r²SCAN+rVV10 predicts that initially bare amorphous InGaZnO4, after replacing 1.7 O per nm² by 2 Br each (1.16 nm² cell) (remark: from a provisional projection; one patch of a glass that a learned potential made) has an average ICOHP of the Br-Ga bonds for added Br coordinated to 1 Ga of -7.05 eV and an avg. Br-Ga bond order from ICOBI, added Br on 1 Ga of 0.99.
r²SCAN+rVV10 predicts that OH-terminated β-Ga2O3(010) (5.8 terminal and 5.8 bridging groups per nm²) after exchange of 0.7 OH groups per nm² for bromine (surface area of 1.37 nm² per cell) (remark: from a provisional projection) has an average ICOHP of the Br-Ga bonds for added Br coordinated to 1 Ga of -5.58 eV and an avg. Br-Ga bond order from ICOBI, added Br on 1 Ga of 0.77.